RuNi [R-3m], +1.6% biaxial strain in the (0001) plane | LDA | density of states N(E) averaged over approximately EF ± 0.2 eV: 1.289 states/eV per atom | average Fermi velocity: 3.870 10⁵ m/s | strain energy Es: 11.19 meV/atom